First-principles data

(010) CaLaMnNbO6 surface (Pc, no. 7) by r²SCAN => γ_surf 1.04 J/m^2